DFT results

DFT-r2SCAN run on MnCo₂Fe (space group P4mm, No. 99) (remark: doubtful: it includes the strain energy of another functional's geometry) finished: formation energy from the elements = 0.10 eV/atom
DFT-r2SCAN run on γ-MoC (space group P6̄m2, No. 187) finished: Debye temperature from elastic constants = 820.6 K [measured: MoC (phase not stated): Debye temperature 620 K]
MACE-MPA-0+D3(BJ) (machine-learned potential) run on NbNa₂AsO₆ (space group R32, No. 155) (remark: without LO-TO splitting) finished: ω_max(Γ) = 848 cm^-1
DFT (LDA) run on tetrataenite (FeNi) finished: near-Fermi-level density of states (DOS, window half-width ≈ 0.2 eV) = 0.595 states/eV per atom, average band velocity magnitude at EF = 4.863 10⁵ m/s, degree of spin polarisation around EF = -39.98 %, largest local magnetic moment (spin contribution) = 2.666 μ_B [measured: Fe0.5Ni0.5 (alloy, Fm-3m): ordered moment 2.54 μB (single crystal, for Fe, 300 K, disordered, neutron scattering)]
HSE06@PBE run on Pb2SO5 (space group C2/m), +2% biaxial strain in the (001) plane finished: calculated bandgap = 4.30 eV
DFT-PBEsol run on paraelectric hexagonal MnScO₃ finished: unit-cell parameter a = 3.337 angstrom, cell length c = 11.32 angstrom, D_calc = 4.500 g/cm^3, average nearest-neighbour interatomic distance = 1.950 angstrom [measured: MnScO3 (hexagonal, LuMnO3 type, P63cm): density 4.48 g/cm³ (X-ray)]
DFT-r2SCAN run on Zn₂CdMgS₄ (space group P3m1, No. 156), +0.75% (0001) biaxial strain finished: hole eff. mass (directional harmonic avg.) = 0.588 mₑ, total energy per atom referenced to zero strain = 0.907 meV/atom, direction-averaged in-plane stress σip (positive for tension) = 0.879 GPa
DFT (LDA) run on Ge3Si3N8 (space group C2), +2% biaxial strain in the (010) plane, other dimensions held (remark: doubtful) finished: hole eff. mass (directional harmonic avg.) = 1.456 mₑ